DFT results

compound	symmetry	functional	mean electronic dielectric constant ε_∞	isotropically averaged refractive index n(λ → ∞)
YBO2Se	Cmc21	r²SCAN+D3(BJ)	3.956	1.989